Calculated properties

| compound | case | functional | remark | A_iso(⁷⁵As) [MHz] | axial hyperfine interaction parameter b for ⁷⁵As (where A∥ = a + 2b) [MHz] |
|---|---|---|---|---|---|
| GaAs (gallium arsenide) | selenium–hydrogen defect pair (Se_{As}–H_{i}), charge +1, spin 1/2, about C3v symmetry, nucleus: As with 4 Ga at 2.42 to 2.45 Å, 4.61 Å from the atom with the most spin, mean of 3 alike | DD-PBE0 on HSE06 geometries | this charge is never the stable one; the isotropic part lacks core polarization | 14.8 | 12.5 |